Computed values

Compound & Symmetry & System & Functional & Remark & Result \\
\hline
cubic MgTiAuPd & F-43m, No. 216 & - & TM & - & mean atomic volume 16.2 Å³/atom \\
rhombohedral Mo₂PdTe₃Se₃ & R3, No. 146 & - & r2SCAN+rVV10+SOC & - & net magnetization 0.03 μ_B/atom \\
orthorhombic ordered Ga₀.₅Al₀.₅As₀.₇₅Sb₀.₂₅ & Amm2, No. 38 & - & DD-PBE0 & - & calculated band gap 0.63 eV \\
cubic RhPt & Pm-3m, No. 221 & - & PBEsol+DMFT & - & largest lasting magnetic moment of any d shell in the paramagnetic regime 0.205 μB; largest instantaneous d-shell magnetic moment 1.286 μB; quasiparticle mass enhancement 1.205 \\
Sr2Ir2AlSi & P4mm & - & LDA & - & mean atomic volume 22.2 Å³/atom \\
anti-CdCl2-type diyttrium carbide & - & (0001) biaxial strain, ε = -0.8% & HSE12s & without LO-TO splitting & top zone-centre optical mode 415 1/cm \\
triclinic HgGaCl₄ & P-1, No. 2 & - & HSE06+D3(BJ) & - & wavenumber of the lowest-lying optical phonon at the Brillouin zone centre (negative if imaginary) 26.70 1/cm \\
LaNiBi & P63/mmc & - & r2SCAN & without LO-TO splitting & top zone-centre optical mode 185 1/cm \\
trigonal CaCdO₂ & P3₁21, No. 152 & - & r2SCAN & - & effective mass of electrons 0.38 m_0 \\
TaSiGe & P3212 & - & PBEsol & without LO-TO splitting & top zone-centre optical mode 363 1/cm \\
tetragonal BaMg₂InGa & I4mm, No. 107 & - & r2SCAN & - & ρ0 × λ (∥ c) 14.55 10⁻¹⁶ Ω m² \\
Pb2MnO3 & Immm & - & PET-OMat-S (machine-learned potential) & not the ground state; without LO-TO splitting & top zone-centre optical mode 539 1/cm \\
tetragonal SrAgTeCl & P4/nmm, No. 129 & - & PBEsol & - & effective mass of electrons 0.21 m_0 \\
Co4FeRu3 & Im-3m & - & PBEsol & - & DOS within ~0.2 eV of EF 1.540 states/eV per atom; spin polarization P close to the Fermi level -46.33 %; max. atomic spin moment ms 2.982 μB \\
trigonal TaRuN₂ & P321, No. 150 & - & PET-OMAD-S (machine-learned potential) & without LO-TO splitting & top zone-centre optical mode 702 1/cm \\
L12 NbRh₃ & - & (111) biaxial strain, ε = -1% & HSE06 & - & DOS within ~0.2 eV of EF 0.353 states/eV per atom; average band velocity magnitude at EF 7.027 10⁵ m/s; strain energy Es 5.921 meV per atom; average of the two in-plane principal stresses (tension taken as positive) -6.772 GPa \\